First-principles data

We ran DFT (r2SCAN) on a neutral O vacancy in 2H-AgInO2 in P63/mmc and found that its vacancy-induced change in total magnetic moment is 0.00 μ_B.